First-principles data

Calculations on the reaction Ni* + 2 Cl* + CH4(g) → NiCl(CH3)(g) + HCl(g) at the added Ni atom (originally bonded to 4 Cl) on NiCl2(10-14) surface with one added formula unit of NiCl2 (1.44 nm² cell) with HSE06-D3(BJ)//r²SCAN+rVV10 (remark: r2SCAN+rVV10 missed its lab check on which materials etch) yield an energy change of the overall reaction per etched atom of 3.27 eV.
With HSE06-D3(BJ)//r²SCAN+rVV10, we obtain for the reaction Pb* + 2 F* + Al(CH3)3(g) → Pb vacancy + PbF(CH3)(g) + AlF(CH3)2(g) at a top Pb atom (originally bonded to 7 F) on β-PbF2(111) (1.35 nm² cell) (remark: r2SCAN+rVV10 missed its lab check on which materials etch; the vacancy's form may be peculiar to r2SCAN+rVV10) an energy change of the overall reaction per etched atom of 2.61 eV.